Simulation summary

monoclinic CdMgMoO8W in No. 3 | HSE06 hybrid DFT (remark: doubtful: it includes the strain energy of another functional's geometry) | alloy formation enthalpy from the P2 parent compounds CdMgW2O8 and CdMgMo2O8 2.353 meV per atom